First-principles data

## trigonal Sn2PtSe6 [P-31m], (0001) biaxial strain, ε∥ = +1.5%, ε⊥ = 0
rVV10 results
ΔE vs. the undeformed cell: 4.679 meV per atom
⟨σ∥⟩ (tension positive): 1.913 GPa

## InAl2NAs2 [P3m1], +3% biaxial strain in the (0001) plane, other dimensions held
PBEsol+D3(BJ) results
ΔE vs. the undeformed cell: 21.16 meV per atom
⟨σ∥⟩ (tension positive): 5.424 GPa

## tetragonal ZrNi2Si2 [I4/mmm], uniaxial strain ∥ [001]: +1.5%, transverse dimensions constant
PET-OMAD-S (machine-learned potential) results
ΔE vs. the undeformed cell: 2.386 meV per atom
uniaxial stress (+ tensile, − compressive): 4.152 GPa

## hcp Au, -1% [11-20] uniaxial strain
DFT (LDA) results
remark: doubtful: the k-mesh, or the interpolation on it, may be too coarse
ΔE vs. the undeformed cell: 0.649 meV per atom
uniaxial stress (+ tensile, − compressive): -1.337 GPa